Computed values

1. La-doped monoclinic HfO₂ (P21/c) with La on 6.25% of cation sites and charge-compensating vacancies on 1.56% of O sites, in-plane lattice fixed to the polar phase's (001) plane at +1% biaxial strain, most stable orientation of this phase, one Hf₃₀La₂O₆₃ special quasirandom structure: r2SCAN+rVV10 (remark: not checked against measurements) pseudocubic lattice parameter, shortest axis 5.094 angstrom, median of the three pseudocubic lattice parameters 5.225 angstrom, longest pseudocubic lattice parameter 5.316 angstrom
2. freestanding anatase (I41/amd) TiO₂ (001) slab with 6 cation layers, 2×2 slab, coverage of 3 NH₃ per 57 Å² on each face: PBEsol on r2SCAN+rVV10 geometries (remark: not checked against measurements; sensitive to the arrangement of H) magnitude of the vacuum potential step across the slab 0.53 eV